Calculated properties

Calculations on orthorhombic BaV2O6 (barium metavanadate) (C222, no. 21) with DFT-r2SCAN yield a net magnetization of 0.00 μB/atom. With DFT-r2SCAN, we obtain for Hg2Cd2ZnTe5 (C2) a crystallographic density Dx of 6.52 g/cm^3, an energy relative to competing phases of 6 meV atom⁻¹ and an atomization energy per atom of 2.00 eV atom⁻¹. With HSE06+D3, we obtain for trigonal Sn2As2Se5 (P-3m1, no. 164) a calculated minimum direct energy gap of 0.43 eV, a calculated band gap with SOC of 0.21 eV, a crystallographic density Dx of 6.21 g/cm^3 and an energy relative to competing phases of 91 meV atom⁻¹. With DFT-r2SCAN, we obtain for monoclinic Hf8C3N2 (C2/m, no. 12) a ΔEf of -1.15 eV atom⁻¹. Calculations on a (111)-oriented surface of cubic Li2O (lithia) (Fm-3m, no. 225) with r²SCAN+rVV10 yield a semilocal IP of 4.13 eV and an EA (semi-local DFT) of -1.57 eV. With DFT-r2SCAN, we obtain for vasilite (Pd16S7) a crystallographic density Dx of 8.81 g/cm^3, an energy relative to competing phases of -3 meV atom⁻¹, an atomization energy per atom of 4.05 eV atom⁻¹ and a total DOS at the Fermi energy of 0.68 per eV per atom. Calculations on trigonal LiSbTeO6 (P-31c, no. 163) with DFT-r2SCAN yield a bulk modulus K of 73 GPa. With DFT-r2SCAN, we obtain for orthorhombic SrGa2O4 (strontium gallate) (Pnma, no. 62) a net magnetization of 0.00 μB/atom. Calculations on the (10-1) surface of C6O2F4 (P21/c) with r²SCAN+rVV10 yield a γ_surf of 0.14 J m-2. Calculations on behierite (tantalum orthoborate) with HSE06 (on a learned potential's structures, which DFT didn't relax again where its forces were small, with any size correction from that potential's own relaxations, and in HSE06's lattice) yield a HSE06 diffusion barrier for interstitial copper along the most favourable path of 0.1 eV. With the study of a defect (r²SCAN, against HSE06's band edges), we obtain for interstitial oxygen in bixbyite indium sesquioxide a ΔHf of the defect at EF = E_VBM + Eg/2 in its most favorable growth limit of 2.86 eV and a ΔEf of the interstitial (EF at mid-gap, μ of the pure element) of 1.76 eV. Calculations on the monoclinic Hf5N2(510) surface (C2/c, no. 15) with DFT-r2SCAN yield a γ_surf of 2.07 J m-2.